DFT results

Within r2SCAN, Sr2GaTaO6 in C2/m (evaluated at temperature T = 300 K) is found to have a lattice thermal conductivity (a) of 4.3 W/(m K), a lattice thermal conductivity (b) of 4.6 W/(m K) and a lattice thermal conductivity (c) of 4.9 W/(m K).
LaAgO3 in Pbcm (evaluated at temperature T = 600 K) was studied in r2SCAN, where its lattice thermal conductivity equals 3.7 W/(m K), its isotopically pure lattice thermal conductivity equals 3.7 W/(m K), its lattice thermal conductivity in 100 nm grains equals 2.6 W/(m K), its lattice thermal diffusivity equals 1.4 mm²/s, its isochoric heat capacity equals 2.61 MJ/(m³ K) and its heat capacity weighted anharmonic linewidth percent of frequency equals 4.0.
Within r²SCAN+rVV10, BaMgSe2 in Pnma (at 300 K) is found to have a lattice thermal conductivity (a) of 1.2 W/(m K), a lattice thermal conductivity (b) of 1.8 W/(m K) and a lattice thermal conductivity (c) of 0.91 W/(m K).
Within r2SCAN, zinc-blende AlP in F-43m (evaluated at temperature T = 300 K) is found to have a lattice thermal conductivity of 110 W/(m K), an isotopically pure lattice thermal conductivity of 110 W/(m K), a lattice thermal conductivity in 100 nm grains of 37 W/(m K), a lattice thermal diffusivity of 65 mm²/s, an isochoric heat capacity of 1.65 MJ/(m³ K) and a heat capacity weighted anharmonic linewidth percent of frequency of 0.28. In the lab, AlP (F-43m) shows a thermal conductivity of 90 W/(m K) (zincblende, 298 K).
Zn2TeO5 in C2/c (evaluated at temperature T = 300 K) was studied in r2SCAN, where its lattice thermal conductivity equals 3.4 W/(m K), its isotopically pure lattice thermal conductivity equals 3.4 W/(m K), its lattice thermal conductivity in 100 nm grains equals 2.7 W/(m K), its lattice thermal diffusivity equals 1.2 mm²/s, its isochoric heat capacity equals 2.83 MJ/(m³ K) and its heat capacity weighted anharmonic linewidth percent of frequency equals 3.0.
Na3CoO3 in P-1 (evaluated at temperature T = 300 K) was studied in r²SCAN+U, where its lattice thermal conductivity equals 3.0 W/(m K), its isotopically pure lattice thermal conductivity equals 3.0 W/(m K), its lattice thermal conductivity in 100 nm grains equals 2.4 W/(m K), its lattice thermal diffusivity equals 1.2 mm²/s, its isochoric heat capacity equals 2.56 MJ/(m³ K) and its heat capacity weighted anharmonic linewidth percent of frequency equals 3.6.
CaLa2ZrO6 in R3 (at 300 K) was studied in r2SCAN, where its lattice thermal conductivity equals 4.7 W/(m K), its isotopically pure lattice thermal conductivity equals 4.7 W/(m K), its lattice thermal conductivity in 100 nm grains equals 2.6 W/(m K), its lattice thermal diffusivity equals 2.1 mm²/s, its isochoric heat capacity equals 2.29 MJ/(m³ K) and its heat capacity weighted anharmonic linewidth percent of frequency equals 3.2.
Within r2SCAN, fergusonite ErNbO4 (evaluated at temperature T = 600 K) is found to have a lattice thermal conductivity (a) of 3.0 W/(m K), a lattice thermal conductivity (b) of 2.4 W/(m K) and a lattice thermal conductivity (c) of 3.0 W/(m K).
Within r2SCAN, Be2GeSiP4 in I-4 (evaluated at temperature T = 600 K) is found to have a lattice thermal conductivity (a) of 34 W/(m K), a lattice thermal conductivity (b) of 34 W/(m K) and a lattice thermal conductivity (c) of 32 W/(m K).
Ca2InAlSe5 in Cmc2_1 (evaluated at temperature T = 300 K) was studied in r²SCAN+rVV10, where its lattice thermal conductivity equals 1.0 W/(m K), its isotopically pure lattice thermal conductivity equals 1.0 W/(m K), its lattice thermal conductivity in 100 nm grains equals 0.90 W/(m K), its lattice thermal diffusivity equals 0.62 mm²/s, its isochoric heat capacity equals 1.61 MJ/(m³ K) and its heat capacity weighted anharmonic linewidth percent of frequency equals 3.6.
MnHfSb2O8 in Cmmm (at 300 K) was studied in r²SCAN+U, where its lattice thermal conductivity (a) equals 22 W/(m K), its lattice thermal conductivity (b) equals 15 W/(m K) and its lattice thermal conductivity (c) equals 23 W/(m K).
Within r2SCAN, Al2WO6 in P-31m (evaluated at temperature T = 600 K) is found to have a lattice thermal conductivity (a) of 9.2 W/(m K), a lattice thermal conductivity (b) of 9.2 W/(m K) and a lattice thermal conductivity (c) of 11 W/(m K).
Within r²SCAN+U, MnAsO4 in P2_1/c (evaluated at temperature T = 600 K) is found to have a lattice thermal conductivity of 2.0 W/(m K), an isotopically pure lattice thermal conductivity of 2.0 W/(m K), a lattice thermal conductivity in 100 nm grains of 1.9 W/(m K), a lattice thermal diffusivity of 0.65 mm²/s, an isochoric heat capacity of 3.10 MJ/(m³ K) and a heat capacity weighted anharmonic linewidth percent of frequency of 6.0.
Within r2SCAN, BaAl(BO3)F2 in P-62c (at 300 K) is found to have a lattice thermal conductivity (a) of 3.2 W/(m K), a lattice thermal conductivity (b) of 3.2 W/(m K) and a lattice thermal conductivity (c) of 2.8 W/(m K).
Within r²SCAN+rVV10, Bi4Te3S3 in R3m (at 300 K) is found to have a lattice thermal conductivity of 1.6 W/(m K), an isotopically pure lattice thermal conductivity of 1.6 W/(m K), a lattice thermal conductivity in 100 nm grains of 1.2 W/(m K), a lattice thermal diffusivity of 1.2 mm²/s, an isochoric heat capacity of 1.33 MJ/(m³ K) and a heat capacity weighted anharmonic linewidth percent of frequency of 4.3.
Within r²SCAN+U, Co3O2F4 in P2_1/c (evaluated at temperature T = 300 K) is found to have a lattice thermal conductivity of 7.2 W/(m K), an isotopically pure lattice thermal conductivity of 7.2 W/(m K), a lattice thermal conductivity in 100 nm grains of 5.6 W/(m K), a lattice thermal diffusivity of 2.3 mm²/s, an isochoric heat capacity of 3.13 MJ/(m³ K) and a heat capacity weighted anharmonic linewidth percent of frequency of 1.9.
CrW2Te2Se4 in Pc (evaluated at temperature T = 600 K) was studied in r²SCAN+rVV10 (remark: metallic, and in good metals electrons carry most of the heat; the lattice part leaves out scattering by electrons, so may be too high), where its lattice thermal conductivity (a) equals 0.59 W/(m K), its lattice thermal conductivity (b) equals 15 W/(m K) and its lattice thermal conductivity (c) equals 15 W/(m K).
Sc2Ti2O7 in C2/m (evaluated at temperature T = 300 K) was studied in r2SCAN, where its lattice thermal conductivity equals 6.9 W/(m K), its isotopically pure lattice thermal conductivity equals 6.9 W/(m K), its lattice thermal conductivity in 100 nm grains equals 4.7 W/(m K), its lattice thermal diffusivity equals 2.9 mm²/s, its isochoric heat capacity equals 2.35 MJ/(m³ K) and its heat capacity weighted anharmonic linewidth percent of frequency equals 2.9.
Within r2SCAN, Cu3NbSe2S2 in Cmm2 (evaluated at temperature T = 300 K) is found to have a lattice thermal conductivity (a) of 5.4 W/(m K), a lattice thermal conductivity (b) of 5.0 W/(m K) and a lattice thermal conductivity (c) of 5.3 W/(m K).
Within r2SCAN, Ca2HfSnN4 in P2/m (evaluated at temperature T = 300 K) is found to have a lattice thermal conductivity of 8.5 W/(m K), an isotopically pure lattice thermal conductivity of 8.7 W/(m K), a lattice thermal conductivity in 100 nm grains of 5.6 W/(m K), a lattice thermal diffusivity of 3.4 mm²/s, an isochoric heat capacity of 2.53 MJ/(m³ K) and a heat capacity weighted anharmonic linewidth percent of frequency of 2.4.
Within r2SCAN, BiRhO3 in R3c (evaluated at temperature T = 600 K) is found to have a lattice thermal conductivity (a) of 4.6 W/(m K), a lattice thermal conductivity (b) of 4.6 W/(m K) and a lattice thermal conductivity (c) of 4.8 W/(m K).
kyanite (Al2SiO5) in P-1 (at 600 K) was studied in r2SCAN, where its lattice thermal conductivity equals 11 W/(m K), its isotopically pure lattice thermal conductivity equals 11 W/(m K), its lattice thermal conductivity in 100 nm grains equals 7.8 W/(m K), its lattice thermal diffusivity equals 2.7 mm²/s, its isochoric heat capacity equals 3.89 MJ/(m³ K) and its heat capacity weighted anharmonic linewidth percent of frequency equals 1.9.
WCl3 in P1 (at 300 K) was studied in r²SCAN+U+rVV10, where its lattice thermal conductivity (a) equals 1.0 W/(m K), its lattice thermal conductivity (b) equals 0.88 W/(m K) and its lattice thermal conductivity (c) equals 0.90 W/(m K).
Within r²SCAN+rVV10, Ba3TiS5 in I4/mcm (evaluated at temperature T = 300 K) is found to have a lattice thermal conductivity of 0.87 W/(m K), an isotopically pure lattice thermal conductivity of 0.87 W/(m K), a lattice thermal conductivity in 100 nm grains of 0.76 W/(m K), a lattice thermal diffusivity of 0.62 mm²/s, an isochoric heat capacity of 1.40 MJ/(m³ K) and a heat capacity weighted anharmonic linewidth percent of frequency of 4.6.